First-principles data

AlSb (F-43m) with Ge on 3.12% of the Al sites (5.4×10²⁰ cm⁻³), periodic array of neutral dopants, at the undoped r2SCAN+rVV10 lattice, no spin-orbit coupling | TASK on r²SCAN geometries (remark: not checked against measurements) | calculated average majority-spin in-gap impurity band energy relative to the VBM 1.35 eV | calculated bottom of the majority-spin impurity band in the band gap, measured from the valence band maximum 1.02 eV | calculated energy above E_v of the top of the majority-spin impurity band in the band gap 1.44 eV | fractional occupancy f of the majority-spin impurity band within the gap 94 % | degree of localisation on Ge of the majority-spin impurity band in the gap 21 % | weight of the majority-spin in-gap impurity band on the neighbors of Ge 53 %
gallium-doped c-ZnS (F-43m) (Ga on 6.25% of Zn sites, 1.6×10²¹ Ga atoms per cm³), neutral dopants in a periodic supercell, undoped r2SCAN lattice parameters, without SOC | DFT-r2SCAN (remark: not checked against measurements; its carriers are neither clearly free nor bound) | calculated average majority-spin in-gap impurity band energy relative to the VBM 2.58 eV | calculated bottom of the majority-spin impurity band in the band gap, measured from the valence band maximum 2.18 eV | calculated energy above E_v of the top of the majority-spin impurity band in the band gap 2.64 eV | fractional occupancy f of the majority-spin impurity band within the gap 98 % | degree of localisation on Ga of the majority-spin impurity band in the gap 39 % | weight of the majority-spin in-gap impurity band on the neighbors of Ga 45 %
CdTe (F-43m) with In on 6.25% of the Cd sites (9.0×10²⁰ cm⁻³), periodic array of neutral dopants, at the undoped r2SCAN+rVV10 lattice, no spin-orbit coupling | TASK on r²SCAN geometries (remark: not checked against measurements; its carriers are neither clearly free nor bound) | calculated average majority-spin in-gap impurity band energy relative to the VBM 1.80 eV | calculated bottom of the majority-spin impurity band in the band gap, measured from the valence band maximum 1.45 eV | calculated energy above E_v of the top of the majority-spin impurity band in the band gap 1.86 eV | fractional occupancy f of the majority-spin impurity band within the gap 99 % | degree of localisation on In of the majority-spin impurity band in the gap 27 % | weight of the majority-spin in-gap impurity band on the neighbors of In 53 %
3C-SiC (space group F-43m) doped with 3.0×10²¹ cm⁻³ V occupying 6.25% of the Si sites, non-SOC calculation, ordered array of charge-neutral dopants, undoped r2SCAN cell parameters, dopant point group -42m | HSE06 on r²SCAN geometries (remark: not checked against measurements; another form is close in energy, and other methods may prefer it) | calculated average majority-spin in-gap impurity band energy relative to the VBM 0.60 eV | calculated bottom of the majority-spin impurity band in the band gap, measured from the valence band maximum 0.54 eV | calculated energy above E_v of the top of the majority-spin impurity band in the band gap 0.70 eV | fractional occupancy f of the majority-spin impurity band within the gap 100 % | degree of localisation on V of the majority-spin impurity band in the gap 71 % | weight of the majority-spin in-gap impurity band on the neighbors of V 8 %